Simulation summary

MoScMg₂O₆ (P1, no. 1)
functional: HSE
calculated minimum direct band gap: 1.99 eV